DFT results

Task: estimate the ωB97M-V//ωB97X-D3(BJ) result for gaseous Fe(iPr-amd)2 (name: bis(N,N'-diisopropylacetamidinato)iron) (remark: more diffuse functions might bind the anion more; the ion is at best metastable).
Answer: Fe 3d weight in the excess-electron MO of the relaxed anion 77 %, Fe 4s weight in the excess-electron MO of the relaxed anion 16 % and root-mean-square radius of the excess electron's orbital at the optimized anion geometry 1.5 Å